Computed values

When a F atom occupying an O lattice site adjacent to a N atom occupying an O lattice site in HfZrO4 (HZO) (No. 7) (polar orthorhombic phase, Hf and Zr in alternate (001) planes, charge -1, spin 1/2, on the O site with 1 Hf and 2 Zr at a mean 2.11 Å and the O site with 2 Hf and 2 Zr at a mean 2.19 Å, about C1 symmetry, nucleus: Zr with 7 O at 2.08 to 2.21 Å, 3.31 Å from the atom with the most spin) is calculated with HSE (remark: not checked against measurements), the e²qQ/h (⁹¹Zr) is 11.4 MHz and the electric field gradient asymmetry parameter is 0.84.
When Ta on Zr's site in monoclinic ZrO2 (P21/c) (charge 0, spin 1/2, about C1 symmetry, nucleus: Zr with 7 O at 2.06 to 2.27 Å, 3.47 Å from the atom with the most spin) is calculated with DD-PBE0 on HSE06 geometries (remark: not checked against measurements), the e²qQ/h (⁹¹Zr) is -23.8 MHz.